We ran r²SCAN+rVV10 on the band of the Si-O stretch of OH bonded to Si (2 modes per cell) at the reacting site before the step O-H* + Hf(NEtMe)4 → O-Hf(NEtMe)3* + HNEtMe on OH/H-terminated Si(100)-(2×1) (one of each per dimer, all OH on the same side of the dimer row) (1.2 nm² cell) (remark: not checked against measurements; this method's intensities are noisy on Si and Ge, and weak ones by twofold or more) and found that its infrared intensity (per cell, field normal to the surface) is 140 km/mol.

When the reaction CCHCHCCHC* → CCHCHC* + CHC* on Co(0001) is calculated with harmonic transition-state theory on r²SCAN+rVV10//rev-vdW-DF2 (remark: the same calculation in rev-vdW-DF2 missed its lab check on barriers; its magnetic state may differ from rev-vdW-DF2's; the saddle has no imaginary mode on a rigid slab; the barrier may be too low, as DFT didn't follow the whole path), the log10 of the forward rate constant in s⁻¹ (200 °C) is 3.6, the log10 of the forward rate constant in s⁻¹ (300 °C) is 5.4, the log10 of the forward rate constant in s⁻¹ (400 °C) is 6.6 and the log10 of the backward rate constant in s⁻¹ (300 °C, per site at unit coverages) is 4.0.

When a surface O atom (bonded to 2 Si; 2.8 Å below the surface's top heavy atom; one of 14 alike) of SiO2 (amorphous, 4.1 surface OH per nm²) is calculated with PBEsol ΔSCF on r²SCAN+rVV10 geometries (remark: its lab check passed, but had no case like this; one small patch, and a learned potential made the glass; the surface is metastable, as it has a lower form), the core-level O 1s binding energy (from the vacuum level, calibrated to one measured line) is 538.12 eV and the core-level O 1s binding-energy shift (relative to the substrate's own line) is -0.04 eV.

When the B step (close-packed, with a triangular microfacet) on the (111) surface of CoSi2 (fluorite structure, unreconstructed, terrace ending in a whole Si-Co-Si layer, one layer high, from the vicinal (553) surface with terraces 14.1 Å wide, second lowest-energy edge termination in PBEsol at midway chemical potentials, whose least coordinated atom is Si with 4 neighbours, with 1 more Si atom per period than the crystal and its terraces would have) is calculated with DFT-PBEsol, the lowering of the step energy by relaxation (per period) is 52 meV, the number of missing neighbours per period (within 2.76 Å, beyond the terraces') is 3.33, the step period is 3.76 Å and the step height is 3.07 Å.

When a surface O atom (bonded to 5 Al; 2.2 Å below the adsorbate-free surface's top heavy atom; one of 2 alike) beside reacted CF3COOH (split into C2F3O2 (on Al) and H (on O)) on pristine α-Al2O3(0001) (coverage 0.73 per nm²) is calculated with r²SCAN on r²SCAN+rVV10 geometries (remark: other products may be lower), the Bader charge of O (ground state) is -1.70 e, the Bader charge of O (with the core hole, counting its charge) is -0.99 e and the range of the initial-state O 1s shifts over the like atoms (highest less lowest) is 0.10 eV.

When a neutral Ge atom on Si's site in otherwise bare Si(001)-2×1 surface with a full top layer of Ge atoms (2.36 nm² cell) is calculated with r²SCAN+rVV10, the mean length of the Ge atom's bonds to the host (in the ninth atomic layer) is 2.39 Å.

When a free pair of neutral carbon and antimony atoms (lowest electronic state found, classical scattering by the repulsive part of the potential, by centre-of-mass energy) is calculated with scalar-relativistic MP2 (remark: not checked against measurements), the momentum-transfer cross section (at 100 eV) is 2.86 Å², the momentum-transfer cross section (at 300 eV) is 1.62 Å², the momentum-transfer cross section (at 1000 eV) is 0.775 Å² and the momentum-transfer cross section (at 3000 eV) is 0.336 Å².

We ran HSE06-D3(BJ)//r²SCAN+rVV10 on the reaction O-H* + MoF6 → O-MoF5* + HF (first ligand exchange) on hydroxylated monoclinic HfO2(-111), with 2.3 terminal OH and 2.3 bridging OH per nm² (1.31 nm² cell) (remark: not checked against measurements; includes a rearrangement after desorption; other bonds change too) and found that its desorption energy of the gaseous product is -0.41 eV.